Calculations on Ru3Pd2Ge2Si3 (space group #65) with TPSS (remark: doubtful) yield a density of states within about 0.2 eV of the Fermi level of 0.304 states/eV per atom.

Calculations on CuAlTe2 (space group #160) with DFT (PBEsol) yield a density of states within about 0.2 eV of the Fermi level of 0.100 states/eV per atom.

Calculations on Sr2TiSnO6 (space group #123) with DFT (r2SCAN) (remark: doubtful) yield a hole mass (harmonic mean over directions) of 1.134 m_e.

Calculations on Mg2CdZnSe4 (space group #156) with DFT (r2SCAN) yield a mean electron effective mass of 0.16 electron masses.